Computed values

With ωB97X-D3(BJ), we obtain for gaseous PtMe2(PMe3) (name: dimethyl(trimethylphosphine)platinum) a zero point energy (ZPE) of 5.116 eV.

Calculations on gaseous Pt(CO)3(py) (name: tricarbonyl(pyridine)platinum) with ωB97X-D3(BJ) yield a zero point energy (ZPE) of 3.105 eV.

With ωB97X-D3(BJ), we obtain for gaseous As(NH2)(OtBu)2⁺ (doublet, cation of: aminobis(tert-butoxy)arsine) a zero point energy (ZPE) of 7.618 eV.

Calculations on gaseous TeMePh⁺ (doublet, cation of: methyl(phenyl)tellurium) with ωB97X-D3(BJ) yield a zero point energy (ZPE) of 3.498 eV.

Calculations on gaseous AsH2(NiPr2) (name: (diisopropylamino)arsine) with ωB97X-D3(BJ) yield a zero point energy (ZPE) of 5.790 eV.